First-principles data

* Cd2NiMnO4 (P2/c), temperature: 300: Boltzmann equation in r2SCAN+U (remark: without scattering by spins) isotropically averaged lattice contribution to the thermal conductivity at room temperature (DFT+U, r2SCAN functional) 6.57 W/mK, κ_lat along the lowest-conductivity axis (T = 300 K, BTE, r²SCAN+U) 6.25 W/mK, lattice thermal conductivity anisotropy κ_max/κ_min at room temperature (r2SCAN+U, BTE) 1.11
* NiB4O7 (Cmcm, orthorhombic), temperature: 300: Boltzmann equation in r2SCAN+U (remark: without scattering by spins) isotropically averaged lattice contribution to the thermal conductivity at room temperature (DFT+U, r2SCAN functional) 36.7 W/mK, κ_lat along the lowest-conductivity axis (T = 300 K, BTE, r²SCAN+U) 33.39 W/mK, lattice thermal conductivity anisotropy κ_max/κ_min at room temperature (r2SCAN+U, BTE) 1.17